First-principles data

Task: estimate the r²SCAN+rVV10 result for an isolated W adatom on strained Ag(111) (in-plane ε_xx = ε_yy = −3%).
Answer: shortest distance to an Ag atom at the most stable adsorption site 2.77 Å, adatom z coordinate at its ground-state site, with the clean surface's topmost atom at z = 0 2.18 Å, Bader charge q in the most favorable site 0.25 e, size of the adatom's Hirshfeld spin moment at its lowest-energy binding site 4.41 μ_B and hcp-site energy referenced to the fcc site 0.012 eV